DFT results

Task: estimate the r²SCAN+SOC result for Sb substituting for Nb in NbWO4 in P-6m2 (1 in 4).
Answer: near-Fermi-level density of states (DOS, window half-width ≈ 0.4 eV) 0.257 states/eV per atom

Task: estimate the r2SCAN result for PtHg₂GaPb₂ in R3̄m, No. 166.
Answer: near-Fermi-level density of states (DOS, window half-width ≈ 0.4 eV) 0.353 states/eV per atom

Task: estimate the LDA result for ordered W₀.₅Mo₀.₅Te₂ in Pmn2₁, No. 31.
Answer: near-Fermi-level density of states (DOS, window half-width ≈ 0.4 eV) 0.321 states/eV per atom

Task: estimate the r2SCAN result for a neutral Pd-on-Ga antisite (9-fold site) in PdGa5 in I4/mcm (48-atom cell).
Answer: near-Fermi-level density of states (DOS, window half-width ≈ 0.4 eV) 0.269 states/eV per atom

Task: estimate the PBEsol result for Sn substituting for In (site 2 of 2) in In2GaSb3 in P3m1 (1 in 8) (remark: doubtful).
Answer: near-Fermi-level density of states (DOS, window half-width ≈ 0.4 eV) 0.138 states/eV per atom

Q: What does LDA give for the Cu_Mg⁰ defect (next to 12 Cu and 4 Mg) in ordered Mg₀.₇₅Cd₀.₂₅Cu₂ in P4̄m2, No. 115 (cell size N_atoms = 24)?
A: The near-Fermi-level density of states (DOS, window half-width ≈ 0.4 eV) is 0.359 states/eV per atom.

Task: estimate the PBE result for rock-salt YSb in Fm-3m.
Answer: near-Fermi-level density of states (DOS, window half-width ≈ 0.4 eV) 0.153 states/eV per atom

Q: What does PBEsol give for As substituting for Si in Ta4C3Si in P63/mmc (16.7% As)?
A: The near-Fermi-level density of states (DOS, window half-width ≈ 0.4 eV) is 0.360 states/eV per atom.

Q: What does PBE give for the Ta_Hf defect (3-fold site) in Hf₈C₅ in R3̄m, No. 166 (12.5% Ta substitution) (remark: doubtful: the average over energy may be far from the value at the Fermi level itself, and can even change the other way)?
A: The near-Fermi-level density of states (DOS, window half-width ≈ 0.4 eV) is 0.342 states/eV per atom.

Task: estimate the PBEsol result for Cr₃P in I4̄, No. 82 (remark: doubtful).
Answer: near-Fermi-level density of states (DOS, window half-width ≈ 0.4 eV) 0.991 states/eV per atom

When Mo (Im-3m) is measured, the shear modulus is 122 GPa (bcc), the Young's modulus is 320 GPa (bcc, 293 K), the C11 is 460 GPa (single crystal, 293 K, ultrasonic), the C12 is 176 GPa (single crystal, 293 K, ultrasonic) and the C44 is 110 GPa (bcc, single crystal, 298 K).
Task: estimate the optB88-vdW result for bcc molybdenum.
Answer: near-Fermi-level density of states (DOS, window half-width ≈ 0.4 eV) 0.667 states/eV per atom, VRH shear modulus G 114.5 GPa, modulus of elasticity (Hill average) 299.9 GPa, elastic constant C11 459.1 GPa, elastic constant C12 164.2 GPa and elastic constant C44 96.62 GPa

Q: What does optB88-vdW give for the Bi_Sn defect in Au₂ZnSnTe₄ in I4̄2m, No. 121 (1/4 substitution)?
A: The near-Fermi-level density of states (DOS, window half-width ≈ 0.4 eV) is 0.295 states/eV per atom.

Q: What does PW91 give for Sr₂CuO₄ in I4/mmm, No. 139 (remark: doubtful)?
A: The near-Fermi-level density of states (DOS, window half-width ≈ 0.4 eV) is 0.457 states/eV per atom.

Task: estimate the PW91 result for the La_Sr defect in SrIr₂ in I4₁/amd, No. 141 (25% La doping, -1% biaxial strain in the (001) plane).
Answer: near-Fermi-level density of states (DOS, window half-width ≈ 0.4 eV) 0.828 states/eV per atom

Task: estimate the GFN1-xTB (tight binding) result for the Sb_Ge defect (site 3 of 3) in SnSi₄C₂Ge₃ in Cm, No. 8 (1/9 substitution).
Answer: near-Fermi-level density of states (DOS, window half-width ≈ 0.4 eV) 0.128 states/eV per atom

Q: What does PBE+D3(BJ) give for the V_Mo⁰ defect (site 1 of 3) in NbMo₃S₇Se in P3m1, No. 156 (cell size N_atoms = 36)?
A: The near-Fermi-level density of states (DOS, window half-width ≈ 0.4 eV) is 0.374 states/eV per atom.

Q: What does r2SCAN give for the V_Si⁰ defect (site 2 of 4) in TiTaSi₄ in Amm2, No. 38 (cell size N_atoms = 30)?
A: The near-Fermi-level density of states (DOS, window half-width ≈ 0.4 eV) is 0.306 states/eV per atom.

Task: estimate the rev-vdW-DF2 result for ZrNbMo₄S₁₂ in Cm, No. 8.
Answer: near-Fermi-level density of states (DOS, window half-width ≈ 0.4 eV) 0.422 states/eV per atom

Q: What does r²SCAN+D3(BJ)-ATM give for A15 V₃Ge in Pm3̄n, No. 223?
A: The near-Fermi-level density of states (DOS, window half-width ≈ 0.4 eV) is 1.188 states/eV per atom.

Q: What does r2SCAN give for zirconium trialuminide in C2/m, No. 12?
A: The near-Fermi-level density of states (DOS, window half-width ≈ 0.4 eV) is 0.243 states/eV per atom.

Q: What does r2SCAN give for the P_Ge defect (site 2 of 3) in ordered Sn₀.₅Ge₀.₅ in P3m1, No. 156 (1/12 substitution)?
A: The near-Fermi-level density of states (DOS, window half-width ≈ 0.4 eV) is 0.181 states/eV per atom.

Task: estimate the LDA result for TaV₃P₄ in Cm, No. 8.
Answer: near-Fermi-level density of states (DOS, window half-width ≈ 0.4 eV) 0.363 states/eV per atom

Task: estimate the r2SCAN result for RuCoAl₂ in I4/mmm, No. 139 (remark: doubtful).
Answer: near-Fermi-level density of states (DOS, window half-width ≈ 0.4 eV) 0.419 states/eV per atom

Q: What does PBEsol give for the V_La⁰ defect in anti-ThCr2Si2-type La₂BiO₂ (cell size N_atoms = 25)?
A: The near-Fermi-level density of states (DOS, window half-width ≈ 0.4 eV) is 0.276 states/eV per atom.